Computed values

According to r2SCAN+rVV10, a film of cubic lanthanum aluminate (110) (distorted by relaxation) on SRO(100) (remark: this method missed its lab check) has a film's static dielectric constant along the surface normal of 27.1.